Computed values

At the transition-state theory on optB88-vdW//r²SCAN+rVV10 (no better than guessing on published processes) level, the initial uptake of RuO4 after the inhibitor pyrrole (100 Pa; a full layer wherever it stays) on clean TiN(100) vs. amorphous Si3N4 (4.3 NH2/nm², 4.3 NH/nm²) (precursor pressure of 10 Pa) (remark: r2SCAN+rVV10 missed its lab check on sticking probabilities; first steps on ideal surfaces, not a film's selectivity; one patch of a glass that a learned potential made; the slab has a lower form; this approach missed its lab check on selectivity; uptake on Si3N4 is rough; uptake on TiN(100) may be too high) shows a log₁₀(r(TiN(100))/r(Si3N4)), T = 150 °C of 7.9 and a log₁₀(r(TiN(100))/r(Si3N4)), T = 250 °C of 7.3.